{"formula": "Ta2AlC MAX phase", "sg": "P63/mmc", "case": "(0001) surface", "xc": "r2SCAN", "remark": "on the Al side of (0001), nearest to Al", "barrier to splitting adsorbed H2O in r2SCAN [eV]": 0.32, "transition-state energy for splitting H2O in r2SCAN [eV]": -0.54}
{"formula": "Ca6 H4 O14 Ti5", "sg": "P1", "case": "without spin polarization", "xc": "r²SCAN+U", "density [g/cm³]": 3.45}
{"formula": "titanium oxide (Ti10O19)", "sg": "C2/m", "xc": "r2SCAN", "shear modulus [GPa]": 69, "Young's modulus [GPa]": 186}
{"formula": "Ca3Cd2As2Se2", "sg": "R-3m", "xc": "HSE06", "calculated band gap [eV]": 1.93}
{"formula": "ScTaN", "sg": "P4/nmm", "xc": "r2SCAN", "shear modulus [GPa]": 105, "Young's modulus [GPa]": 269}
{"formula": "indium gallium telluride (InGa2Te3)", "sg": "C2/m", "case": "(20-1)-oriented surface", "xc": "r²SCAN+rVV10", "ionization potential [eV]": 5.24}
{"formula": "Cs1 La2 P1 S2", "sg": "P6_3/mmc", "xc": "HSE06", "calculated band gap [eV]": 1.73}
{"formula": "Mn13Si3", "sg": "P4mm", "xc": "r2SCAN", "formation energy [eV/atom]": -0.15}
{"formula": "sodium tungsten nitride (Na6WN4)", "sg": "P4_2/nmc", "case": "(101)-oriented surface", "xc": "r2SCAN", "surface energy [J/m2]": 0.68}
{"formula": "InAlAs2", "sg": "Pna21", "xc": "the Wannier-Mott model (on r²SCAN's masses and permittivity)", "binding energy of the exciton by the Wannier-Mott model [eV]": 0.009, "radius of the exciton by the Wannier-Mott model [Å]": 82.5}
{"formula": "chromium niobium sulfide (Cr3Nb9S16)", "sg": "P-3m1", "case": "(10-13)-oriented surface", "xc": "r2SCAN", "surface energy [J/m2]": 0.99}
{"formula": "zinc vanadium oxide (ZnV3O8)", "sg": "C2/m", "xc": "r²SCAN+U", "remark": "the magnetic order is undecided", "largest atomic moment [μB]": 0.70, "magnetisation [T]": 0.08, "lead of parallel spins over the best other order [meV per magnetic atom]": 0.0}
{"formula": "cesium yttrium nitride (CsY3N3)", "sg": "I4/mmm", "case": "without spin polarization", "xc": "r²SCAN+rVV10", "formation energy [eV/atom]": -1.50}
{"formula": "Hf1 La3 Mg3 Nb1 O12", "sg": "Ia-3", "xc": "r2SCAN", "shear modulus [GPa]": 73, "Young's modulus [GPa]": 186}
{"formula": "Ba2 O3", "sg": "Pbcn", "xc": "r2SCAN", "calculated least direct gap [eV]": 4.16}
{"formula": "tungsten iron gallium antimonide (W2Fe2GaSb)", "sg": "I-42d", "case": "(213)-oriented surface, without spin polarization", "xc": "r²SCAN+rVV10", "remark": "may be polar", "surface energy [J/m2]": 2.80}